{"compound": "amorphous InGaZnO4 with a low mass density of 5.53 g cm⁻³", "system": "O atom (bonded to 1 In, 1 Ga and 1 Zn; 3.23 Å from the defect) at an O vacancy holding one H (charge -1; as H on metal; the missing O was bonded to 3 In and 1 Ga; nearest metals Ga at 2.0 Å, In at 2.2 Å, In at 2.3 Å, In at 2.7 Å and In at 3.0 Å)", "method": "r²SCAN", "remark": "not checked against measurements; a learned potential made the glass; metals trap two of the electrons, and in HSE06 such forms are almost never as stable as charge +1; without the cell's charged background, about 0.2 eV higher per unit of positive charge; with the core hole its sign may differ", "initial-state O 1s binding-energy shift (relative to its element's mean in the defect-free film) [eV]": -0.41, "initial-state O 1s binding-energy shift (relative to the same atom without the defect) [eV]": 0.02}